compound  symmetry  case  method  remark  magnetic moment [μB/atom]  experiment
La₂CoTiO₆  #225  -  rev-vdW-DF2+U  -  0.10  -
vanadium dibromide (VBr₂)  #164  at the lattice parameters of VI₂  r²SCAN  -  1.00  -
GeReS₂Se₂  #156  at the lattice parameters of PdReS₂Se₂  DFT-LDA  -  0.09  -
WCo  R-3m  -  GGA-PBEsol  -  0.22  -
Co₂PdNi₂  #166  -  DFT-LDA  -  1.01  -
NaCrO2  C2/m  on the lattice of CuCrO2  HSE  -  0.00  -
CoNiB₂  #123  -  GGA-PBE  -  0.18  -
Fe₄Mn  #166  4.5 GPa  r²SCAN  -  2.54  -
CoTi  #221  at the lattice parameters of CoAl  r²SCAN  doubtful  0.44  -
Co₂PtPd₅  #123  -  LDA (VWN)  -  0.73  -
rocksalt europium sulphide  #225  uniaxial strain ε = +1.6% along [111]  GGA-PBEsol  -  3.48  unstrained EuS (NaCl type, Fm-3m): saturation moment per atom 3.44 μB (0 K)
VTaSe₄  #65  -  vdW-DF  -  0.29  -
B2 MnZn  -  -  RPBE  -  0.00  -
MoCuCo₂  #123  at the lattice parameters of TaCuCo₂  WC  -  0.00  -
ordered MnSe₀.₅Te₀.₅  #10  uniaxial strain ε = -3% along [001]  r²SCAN  -  0.00  -
Cr₄Ir₇Sn₆  #229  -  GGA-PBE  -  0.82  -
Y₂Fe₁₇C₃  #166  -  WC  -  1.38  -
MgOsO₃  #148  -  DFT-LDA  -  0.01  -
NiAs-type CrTe  P63/mmc  -  HSE  not the ground state  0.00  saturation moment per atom 1.25 μB (0 K)
Ba₃MnSb₂O₉  #15  -  r²SCAN  -  0.33  -
iron diboride (FeB₂)  #191  -  DFT-LDA  -  0.18  -
W₂RuFe₃  #40  -  PW91  -  0.36  -
FeSb  P63/mmc  -  r²SCAN  -  0.99  -
Ag3CdNiSe4  P-43m  spins ferromagnetic  revPBE  -  0.13  -
MoCo₂Al  #225  -  GGA-PBEsol  -  0.62  -
PdNi  P-6m2  +1.5% biaxial strain in the (10-10) plane, other dimensions held  AM05  -  0.54  -
NdLa  #166  -  GGA-PBEsol  -  2.04  -
Fe₂Pt₃Pd₃  #99  biaxially strained by +2.4% in the (001) plane  GGA-PBEsol  -  1.04  -
FeVO4  Cmcm  +0.75% shear strain between [010] and [001]  GGA-PBEsol  -  0.80  -
Ba2CuB2O6  R-3m  at 12 GPa  GGA-PBE  -  0.09  -
VSnS4  Cmmm  at 3 GPa  GGA-PBEsol  -  0.17  -
bcc nickel  -  -  GGA-PBEsol  -  0.52  Ni (bcc, Im-3m): saturation moment per atom 0.52 μB (film, grown on GaAs(100), thickness up to 3.5 nm)